AlGa<sub>2</sub>Ge<sub>3</sub>As<sub>3</sub>O<sub>18</sub> (space group P312) by r2SCAN meta-GGA → bulk modulus 223 GPa
PbGeO<sub>3</sub> (space group R-3) by HSE06 hybrid DFT → calculated band gap 4.12 eV; vs experiment: PbGeO3 (phase not stated): optical gap = 3.94 eV (powder, nanostructure, flower-like microstructures of nanorods 100-300 nm wide, optical absorption edge)
PbBaO<sub>2</sub>(100) (space group P2<sub>1</sub>/c) by r2SCAN meta-GGA → ionization energy 5.10 eV
MnSiTe<sub>3</sub> (space group P-31m), double counting: fixed, kelvin: 600 by r2SCAN+DMFT at 600 K with a fixed double counting, paramagnetic → paramagnet's gap by DMFT 0.0 eV, paramagnet's largest lasting local moment along one axis by DMFT 4.00 μB, largest instantaneous local moment along one axis by DMFT 4.11 μB
IrGd<sub>5</sub>Sb<sub>4</sub>(001) (space group I4/m) by r2SCAN+rVV10 → ionization energy 4.34 eV
BaTaN2 (space group P4/nmm) by r2SCAN meta-GGA → density 8.34 g/cm³, energy above competing phases 151 meV/atom, cohesive energy 6.07 eV/atom, states at Fermi level 0.45 per eV per atom
TiBe<sub>2</sub>N<sub>2</sub> (space group P6<sub>3</sub>/mmc) by r2SCANh → calculated least direct gap 1.77 eV, density 4.16 g/cm³, energy above competing phases 74 meV/atom
Hg<sub>3</sub>Sc<sub>2</sub>Na<sub>2</sub> (space group I4/mmm) by r2SCAN+rVV10 → magnetic moment 0.00 μB per atom